{"formula": "ordered Ga1.5Al0.5AsBi", "sg": "Cm, no. 8", "case": "(010) surface plane, 10.8 Å slab", "xc": "GGA-PBE", "electron affinity [eV]": 4.08}